Simulation summary

compound  space group  theory  result
monoclinic Tl2PdF8  C2/m, No. 12  r²SCAN  electron effective mass m_n* (density of states) 0.51 m₀; effective density of states at the conduction band edge at 300 K 9.1e+18 cm^-3; energy separation to the next conduction band of the same spin 1.33 eV; effective mass of holes 5.9 m₀; effective hole mass for density of states calculations 8.7 m₀; effective density of states in the valence band at 300 K 6.5e+20 cm^-3
Lu2Ru2O7  Fd-3m  r²SCAN  electron effective mass m_n* (density of states) 1.2 m₀; effective density of states at the conduction band edge at 300 K 3.2e+19 cm^-3; energy separation to the next conduction band of the same spin 0.29 eV; effective mass of holes 2.0 m₀; effective hole mass for density of states calculations 1.8 m₀; effective density of states in the valence band at 300 K 6.2e+19 cm^-3
tetragonal Pr2Ti2O5S2  I4/mmm, No. 139  r²SCAN  electron effective mass m_n* (density of states) 2.1 m₀; effective density of states at the conduction band edge at 300 K 7.4e+19 cm^-3; energy difference between the first and second conduction bands 0.02 eV; effective mass of holes 0.70 m₀; effective hole mass for density of states calculations 2.4 m₀; effective density of states in the valence band at 300 K 9.3e+19 cm^-3
NaCl-type lithium hydride  -  r²SCAN  electron effective mass m_n* (density of states) 1.0 m₀; effective density of states at the conduction band edge at 300 K 2.7e+19 cm^-3; effective mass of holes 0.50 m₀; effective hole mass for density of states calculations 3.0 m₀; effective density of states in the valence band at 300 K 1.3e+20 cm^-3
hexagonal Cs5CaNi4F15  P63/mmc, No. 194  r²SCAN+U  electron effective mass m_n* (density of states) 15 m₀; effective density of states at the conduction band edge at 300 K 1.5e+21 cm^-3; energy separation to the next conduction band of the same spin 0.00 eV; opposite-spin CB edge relative to the overall CB minimum 0.95 eV; effective hole mass for density of states calculations 16 m₀; effective density of states in the valence band at 300 K 1.6e+21 cm^-3
cubic HoNiBi  F-43m, No. 216  r²SCAN  electron effective mass m_n* (density of states) 2.7 m₀; effective density of states at the conduction band edge at 300 K 1.1e+20 cm^-3; energy difference between the first and second conduction bands 1.84 eV; effective mass of holes 0.27 m₀; effective hole mass for density of states calculations 0.82 m₀; effective density of states in the valence band at 300 K 1.9e+19 cm^-3
half-Heusler ThRhSb  -  r²SCAN+rVV10  electron effective mass m_n* (density of states) 1.5 m₀; effective density of states at the conduction band edge at 300 K 4.8e+19 cm^-3; energy difference between the first and second conduction bands 1.07 eV; effective mass of holes 0.37 m₀; effective hole mass for density of states calculations 1.2 m₀; effective density of states in the valence band at 300 K 3.2e+19 cm^-3
orthorhombic Rb2MnFeCl6  Immm, No. 71  r²SCAN+U+rVV10  electron effective mass m_n* (density of states) 2.1 m₀; effective density of states at the conduction band edge at 300 K 7.6e+19 cm^-3; energy separation to the next conduction band of the same spin 0.32 eV; opposite-spin CB edge relative to the overall CB minimum 1.07 eV; effective mass of holes 5.7 m₀; effective hole mass for density of states calculations 3.0 m₀
BaAs2O6  P63/mcm  r²SCAN  electron effective mass m_n* (density of states) 0.50 m₀; effective density of states at the conduction band edge at 300 K 8.9e+18 cm^-3; energy difference between the first and second conduction bands 0.55 eV; effective mass of holes 3.4 m₀; effective hole mass for density of states calculations 12 m₀; effective density of states in the valence band at 300 K 1e+21 cm^-3
rhombohedral HfV(PO4)3  R3c, No. 161  r²SCAN  electron effective mass m_n* (density of states) 11 m₀; effective density of states at the conduction band edge at 300 K 8.7e+20 cm^-3; energy difference between the first and second conduction bands 0.00 eV; effective mass of holes 6.0 m₀; effective hole mass for density of states calculations 14 m₀; effective density of states in the valence band at 300 K 1.3e+21 cm^-3
RbNaAg2Br4  I222  r²SCAN+rVV10  electron effective mass m_n* (density of states) 0.54 m₀; effective density of states at the conduction band edge at 300 K 9.9e+18 cm^-3; energy difference between the first and second conduction bands 1.90 eV; effective mass of holes 0.68 m₀; effective hole mass for density of states calculations 0.73 m₀; effective density of states in the valence band at 300 K 1.6e+19 cm^-3
Ag7Hf6F31  R-3  r²SCAN  electron effective mass m_n* (density of states) 0.64 m₀; effective density of states at the conduction band edge at 300 K 1.3e+19 cm^-3; energy difference between the first and second conduction bands 1.33 eV; effective mass of holes 48 m₀; effective hole mass for density of states calculations 26 m₀; effective density of states in the valence band at 300 K 3.4e+21 cm^-3
Fr2AcAgCl6  Fm-3m  r²SCAN+rVV10  electron effective mass m_n* (density of states) 0.35 m₀; effective density of states at the conduction band edge at 300 K 5.3e+18 cm^-3; energy difference between the first and second conduction bands 0.90 eV; effective mass of holes 1.1 m₀; effective hole mass for density of states calculations 8.7 m₀; effective density of states in the valence band at 300 K 6.5e+20 cm^-3
tetragonal Li2GdScF8  I-4, No. 82  r²SCAN  electron effective mass m_n* (density of states) 29 m₀; effective density of states at the conduction band edge at 300 K 4e+21 cm^-3; energy separation to the next conduction band of the same spin 0.00 eV; opposite-spin CB edge relative to the overall CB minimum 0.23 eV; effective mass of holes 17 m₀; effective hole mass for density of states calculations 14 m₀
C13H14N2O6  P1  r²SCAN+rVV10  electron effective mass m_n* (density of states) 9.8 m₀; effective density of states at the conduction band edge at 300 K 7.7e+20 cm^-3; energy difference between the first and second conduction bands 2.02 eV; effective mass of holes 3.5 m₀; effective hole mass for density of states calculations 5.2 m₀; effective density of states in the valence band at 300 K 3e+20 cm^-3
C5H9N2O4P  P21  r²SCAN+rVV10  electron effective mass m_n* (density of states) 14 m₀; effective density of states at the conduction band edge at 300 K 1.4e+21 cm^-3; energy difference between the first and second conduction bands 0.00 eV; effective mass of holes 6.9 m₀; effective hole mass for density of states calculations 15 m₀; effective density of states in the valence band at 300 K 1.4e+21 cm^-3
triclinic Ca5Ti2N6  P-1, No. 2  r²SCAN  electron effective mass m_n* (density of states) 0.81 m₀; effective density of states at the conduction band edge at 300 K 1.8e+19 cm^-3; energy difference between the first and second conduction bands 0.32 eV; effective mass of holes 3.8 m₀; effective hole mass for density of states calculations 5.0 m₀; effective density of states in the valence band at 300 K 2.8e+20 cm^-3
triclinic CsRhF4  P-1, No. 2  r²SCAN  electron effective mass m_n* (density of states) 15 m₀; effective density of states at the conduction band edge at 300 K 1.5e+21 cm^-3; energy difference between the first and second conduction bands 0.01 eV; effective mass of holes 27 m₀; effective hole mass for density of states calculations 23 m₀; effective density of states in the valence band at 300 K 2.7e+21 cm^-3
monoclinic CaPb2As2O6  C2/m, No. 12  r²SCAN  electron effective mass m_n* (density of states) 1.0 m₀; effective density of states at the conduction band edge at 300 K 2.7e+19 cm^-3; energy difference between the first and second conduction bands 0.53 eV; effective mass of holes 0.92 m₀; effective hole mass for density of states calculations 1.6 m₀; effective density of states in the valence band at 300 K 4.9e+19 cm^-3
monoclinic CsH2PO3Se  Cm, No. 8  r²SCAN  electron effective mass m_n* (density of states) 0.46 m₀; effective density of states at the conduction band edge at 300 K 7.8e+18 cm^-3; energy difference between the first and second conduction bands 1.01 eV; effective mass of holes 5.0 m₀; effective hole mass for density of states calculations 10 m₀; effective density of states in the valence band at 300 K 8.2e+20 cm^-3
C5H15NO6P2  P-1  r²SCAN+rVV10  electron effective mass m_n* (density of states) 0.80 m₀; effective density of states at the conduction band edge at 300 K 1.8e+19 cm^-3; energy difference between the first and second conduction bands 0.65 eV; effective mass of holes 42 m₀; effective hole mass for density of states calculations 16 m₀; effective density of states in the valence band at 300 K 1.6e+21 cm^-3
monoclinic C8HKN4O2  P21/c, No. 14  r²SCAN+rVV10  electron effective mass m_n* (density of states) 4.7 m₀; effective density of states at the conduction band edge at 300 K 2.6e+20 cm^-3; energy difference between the first and second conduction bands 0.00 eV; effective mass of holes 6.5 m₀; effective hole mass for density of states calculations 5.4 m₀; effective density of states in the valence band at 300 K 3.1e+20 cm^-3
monoclinic KBeVTe3  P21/m, No. 11  r²SCAN+rVV10  electron effective mass m_n* (density of states) 2.0 m₀; effective density of states at the conduction band edge at 300 K 6.8e+19 cm^-3; energy separation to the next conduction band of the same spin 0.00 eV; opposite-spin CB edge relative to the overall CB minimum 0.98 eV; effective mass of holes 0.44 m₀; effective hole mass for density of states calculations 0.72 m₀
Li3Ca2US6  C2/m  r²SCAN  electron effective mass m_n* (density of states) 16 m₀; effective density of states at the conduction band edge at 300 K 1.7e+21 cm^-3; energy separation to the next conduction band of the same spin 0.00 eV; effective hole mass for density of states calculations 25 m₀; effective density of states in the valence band at 300 K 3.2e+21 cm^-3; spacing between the uppermost valence band and the next one of like spin 0.65 eV